crystal & symmetry & system & method & mean lateral strain ε_lat [%] \\
\hline
hexagonal NbC (columbium carbide) & P6̄m2, No. 187 & uniaxial strain ∥ [0001]: +0.8% & r²SCAN & -0.181 \\
trigonal Ti₃TaAl₂N₂ & P3̄m1, No. 164 & uniaxial strain ∥ [112̄0]: -1% & r²SCAN & 0.232 \\
rhombohedral Pb₃SnMgTe₅ & R3m, No. 160 & uniaxial strain ∥ [112̄0]: -1% & r²SCAN & 0.311 \\
tetragonal HfCrN & P4/nmm, No. 129 & uniaxial strain ∥ [001]: +1% & r²SCAN & -0.195 \\
tetragonal Al₂Te₃ (dialuminum tritelluride) & I4₁md, No. 109 & uniaxial strain ∥ [110]: +2.4% & HSE06 & -0.906 \\
Cr8Ir & I4/mmm & +3% uniaxial strain along [001] & r²SCAN & -0.758 \\
Sc3Hf2N4 & R-3m & +1% uniaxial strain along [0001] & r²SCAN & -0.141 \\
hexagonal CaRh₃Ge₂ & P6/mmm, No. 191 & uniaxial strain ∥ [0001]: -3% & r²SCAN & 1.201 \\